FeCs<sub>3</sub>I<sub>2</sub>Br<sub>3</sub>F in Pc by r²SCAN+U => mean atomic volume 40 Å3/atom
LaCuSiTeS3 in P-1, no spin by r²SCAN+rVV10 => mean atomic volume 24 Å3/atom
Rh<sub>5</sub>As<sub>2</sub> in R-3 by r²SCAN+rVV10 => mean atomic volume 15 Å3/atom
ScSi<sub>2</sub>O<sub>6</sub> in P2/c by r2SCAN => mean atomic volume 13 Å3/atom